[PBEsol] Bi₂Ag₂Au (Cmce, #64), (100) plane strained biaxially by +1.2% (remark: doubtful): mean density of states in a window of roughly ±0.2 eV centred on EF = 0.415 states/eV per atom
[PBE] AlGaNAs (R3m, #160), uniaxial [0001] strain of +1%: mean density of states in a window of roughly ±0.2 eV centred on EF = 0.168 states/eV per atom, average Fermi velocity = 4.916 10⁵ m/s, ΔE vs. the undeformed cell = 0.996 meV per atom, uniaxial stress (tension positive) = 1.838 GPa
[WC+SOC] GaIn₃P₄ (Pmmm, #47): mean density of states in a window of roughly ±0.2 eV centred on EF = 0.360 states/eV per atom
[rev-vdW-DF2] ReCaBa₂S₆ (I4/m, #87), uniaxial [001] strain of -1%: mean density of states in a window of roughly ±0.2 eV centred on EF = 0.492 states/eV per atom
[PBE] WSeO₆ (P4/mmm, #123), same cell size and shape as WMoO₆: mean density of states in a window of roughly ±0.2 eV centred on EF = 0.560 states/eV per atom
[PBEsol] niobium diarsenide (NbAs₂) (C2/m, #12) (remark: doubtful): mean density of states in a window of roughly ±0.2 eV centred on EF = 0.100 states/eV per atom
[LDA (VWN)] Ti2SSe3, sheet, +1.5% uniaxial strain in its plane, at right angles to a shortest lattice vector (remark: doubtful): mean density of states in a window of roughly ±0.2 eV centred on EF = 0.239 states/eV per atom
[LDA] tantalum ditelluride (TaTe₂) (R3̄m, #166), uniaxial [112̄0] strain of +3%: mean density of states in a window of roughly ±0.2 eV centred on EF = 0.651 states/eV per atom, average Fermi velocity = 4.798 10⁵ m/s, ΔE vs. the undeformed cell = 7.447 meV per atom, uniaxial stress (tension positive) = 2.988 GPa
[r2SCAN+rVV10] ReB2-type ruthenium diboride (P6₃/mmc, #194): mean density of states in a window of roughly ±0.2 eV centred on EF = 0.331 states/eV per atom
[LDA] Nb₂Ta (Fmmm, #69), -2.4% (001) biaxial strain, out-of-plane dimension fixed: mean density of states in a window of roughly ±0.2 eV centred on EF = 1.416 states/eV per atom, average Fermi velocity = 4.826 10⁵ m/s
[PBE+U] copper gallium sulfide (CuGaS₂) (P3m1, #156) (remark: doubtful): mean density of states in a window of roughly ±0.2 eV centred on EF = 0.065 states/eV per atom
[PBE] LiAgH₂O₂ (Pm, #6): mean density of states in a window of roughly ±0.2 eV centred on EF = 0.024 states/eV per atom